crystal, system, functional, remark, "core-level C 1s binding energy (from the vacuum level of the adsorbate-free surface, calibrated to one measured line) [eV]"
OH-terminated amorphous SiO2 (4.1 OH nm⁻²), "C atom (in a molecule with no bond to the surface; bonded to 2 H and 2 C; one of 2 alike) of intact adsorbed BuNH2, coverage 0.69 per nm²", r2SCAN ΔSCF on r2SCAN+rVV10 geometries, "its lab check passed, but had no case like this; one small patch, and a learned potential made the glass; the surface is metastable, as it has a lower form", 289.87